Computed values

Calculations on AlPd$_{2}$Nb in P4/mmm, #123 with PET-OMat-S (machine-learned potential) yield a formation energy of -0.61 eV per atom.